Compound & Symmetry & System & Method & Remark & Energy of formation [eV] \\
\hline
HgCd$_5$Se$_4$Te$_2$ & No. 8 & neutral vacancy on the selenium sublattice (site 4 of 4), 36-atom cell, from the pure elements & r2SCAN+rVV10 & doubtful: it includes the strain energy of another functional's geometry & 3.04 \\
SnGe$_4$S$_2$Te$_3$ & No. 8 & neutral vacancy on the tellurium sublattice (site 1 of 3), 30-atom cell, from the pure elements & AM05 & - & 1.82 \\